tetragonal Pd₄W [#87], in the WNi₄ lattice | PBEsol | average nearest-neighbor distance 2.499 Å | ⟨dNN⟩ (Pd site, 12-fold coordination) 2.518 Å
Na2ScCrSe4 [P2/m], spins up-up-down | PBEsol | average nearest-neighbor distance 2.675 Å
tetragonal AlInCdSe₄ [#82], in the MgInAlSe₄ lattice | HSE06 | average nearest-neighbor distance 2.457 Å | ⟨dNN⟩ (Cd site, 4-fold coordination) 2.652 Å
tetragonal Sn₂AuPt₉ [#123], (001) plane strained biaxially by +3%, remaining dimensions unchanged | r2SCAN | average nearest-neighbor distance 2.844 Å | minimum first-shell coordination distance d_min of Sn 2.816 Å | maximum first-shell Sn–neighbour separation r_max 2.940 Å
trigonal NiPt₂Co₃ [#156], in the Ru₃Pt₂Ni lattice | r2SCAN | average nearest-neighbor distance 2.604 Å | ⟨dNN⟩ (Co site, 12-fold coordination) 2.665 Å
tetragonal Pd₂Pt₅Cd [#139], sheared by +1.8% between the [001] and [100] axes | r2SCAN | average nearest-neighbor distance 2.751 Å | minimum first-shell coordination distance d_min of Pd 2.729 Å | maximum first-shell Pd–neighbour separation r_max 2.841 Å
trigonal CoRh₅ [#164], (0001) plane strained biaxially by +1%, remaining dimensions unchanged | PBEsol | average nearest-neighbor distance 2.618 Å | minimum first-shell coordination distance d_min of Rh 2.561 Å | maximum first-shell Rh–neighbour separation r_max 2.697 Å
cubic FeBaO₃, uniaxial strain ∥ [111]: +2.4%, transverse dimensions constant | r2SCAN | average nearest-neighbor distance 2.146 Å | minimum first-shell coordination distance d_min of Fe 1.986 Å | maximum first-shell Fe–neighbour separation r_max 1.986 Å
tetragonal RuLuBa₂O₆ [#123], in the Sr₂LuRuO₆ lattice | r2SCAN | average nearest-neighbor distance 2.171 Å | ⟨dNN⟩ (Ba site, 12-fold coordination) 2.899 Å
Rb2CdGeSe4 [I-4], +4.5% shear strain between [100] and [001] | HSE06 | average nearest-neighbor distance 2.680 Å | minimum first-shell coordination distance d_min of Cd 2.656 Å | maximum first-shell Cd–neighbour separation r_max 2.673 Å
cubic Pb₃GeO [#221], in the Pb₃SiO lattice | r2SCAN | average nearest-neighbor distance 2.688 Å | ⟨dNN⟩ (Ge site, 12-fold coordination) 3.510 Å
W3S2 [I4/mmm], on the lattice of Nb3S2 | r²SCAN+rVV10 | average nearest-neighbor distance 2.539 Å | average first-shell bond length around the W site 2.666 Å
orthorhombic NbFeGe₂ [#59], ↑↓↑↓ spin order | PBEsol | average nearest-neighbor distance 2.541 Å
monoclinic In₅P₂Bi₂Sb [#5], (001) plane strained biaxially by +1.5%, remaining dimensions unchanged | r2SCAN | average nearest-neighbor distance 2.692 Å | minimum first-shell coordination distance d_min of Sb 2.854 Å | maximum first-shell Sb–neighbour separation r_max 2.878 Å
MnCo3 [P-6m2], on the lattice of WCo3 | PBEsol | average nearest-neighbor distance 2.491 Å | ⟨dNN⟩ (Mn site, 12-fold coordination) 2.594 Å
chalcopyrite CdSnAs2 [I-42d], +1.5% biaxial strain in the (110) plane, other dimensions held | PBEsol | average nearest-neighbor distance 2.649 Å | minimum first-shell coordination distance d_min of Cd 2.659 Å | maximum first-shell Cd–neighbour separation r_max 2.669 Å
KCaSn2O6 [Cmmm], on the lattice of KCaNb2O6 | r2SCAN | average nearest-neighbor distance 2.125 Å | ⟨dNN⟩ (Sn site, 6-fold coordination) 2.016 Å
BaSrZrS4 [P21/m], on the lattice of BaSrTiS4 | HSE06 | average nearest-neighbor distance 2.559 Å | ⟨dNN⟩ (Zr site, 4-fold coordination) 2.368 Å
CrIr3 [Pm-3m], +1.5% uniaxial strain along [111], other dimensions held | r2SCAN | average nearest-neighbor distance 2.691 Å | minimum first-shell coordination distance d_min of Ir 2.691 Å | maximum first-shell Ir–neighbour separation r_max 2.718 Å
GeSi13 [Cm], +1.6% uniaxial strain along [010], other dimensions held | r2SCAN | average nearest-neighbor distance 2.363 Å | minimum first-shell coordination distance d_min of Ge 2.404 Å | maximum first-shell Ge–neighbour separation r_max 2.405 Å
BaAg2Pd [Cmcm], +1.6% biaxial strain in the (100) plane, other dimensions held | r2SCAN | average nearest-neighbor distance 2.855 Å | minimum first-shell coordination distance d_min of Pd 2.765 Å | maximum first-shell Pd–neighbour separation r_max 3.360 Å
tetragonal lithium cyanamide [#139], (001) plane strained biaxially by +1%, remaining dimensions unchanged | PBEsol | average nearest-neighbor distance 1.570 Å | minimum first-shell coordination distance d_min of N 1.236 Å | maximum first-shell N–neighbour separation r_max 1.236 Å
tetragonal Ni₂AuCuCo [#99], (001) plane strained biaxially by +1.6%, remaining dimensions unchanged | PBEsol | average nearest-neighbor distance 2.509 Å | minimum first-shell coordination distance d_min of Au 2.692 Å | maximum first-shell Au–neighbour separation r_max 2.741 Å
tetragonal Al₄PtNiIr₄Mn₂Ti₄ [#121], in the Hf₄Mn₂Ir₄NiPtAl₄ lattice | r2SCAN | average nearest-neighbor distance 2.657 Å | ⟨dNN⟩ (Ti site, 14-fold coordination) 2.871 Å